{"compound": "4H-carborundum", "system": "defect pair of a substitutional vanadium impurity at the silicon site and a substitutional boron impurity at the silicon site, 4H polytype, charge -1, spin 1/2, on the hexagonal site of Si and the quasi-cubic site of Si, about C1 symmetry, nucleus: V with 4 C at 1.95 to 2.02 Å, part of the defect and with the most spin", "method": "PBEsol on HSE06 geometries", "remark": "not checked against measurements; the sign means little, as η is near 1", "eQV_zz/h (⁵¹V) [MHz]": -5.04}